MgZnO2 (Pmc21), interstitial Pt, an ordered alloy; DD-RSH-CAM (remark: this charge state isn't settled); distance between Pt and its nearest neighbor O in the +4 charge state: 2.00 angstrom; distance between Pt and its nearest neighbor O in the +2 charge state: 1.96 angstrom; distance between Pt and its nearest neighbor O in the +1 charge state: 1.90 angstrom; distance between Pt and its nearest neighbor O in the 0 charge state: 1.97 angstrom
tetragonal PTO (P4mm), platinum incorporated on the titanium sublattice (Pt_Ti); DD-RSH-CAM; distance between Pt and its nearest neighbor O in the -4 charge state: 1.97 angstrom; displacement of Pt from the lattice site in charge state -4: 1.17 angstrom
hexagonal lanthana (P-3m1), platinum incorporated on the lanthanum sublattice (Pt_La); DFT (r2SCAN); distance between Pt and its nearest neighbor O in the -3 charge state: 2.02 angstrom; displacement of Pt from the lattice site in charge state -3: 1.26 angstrom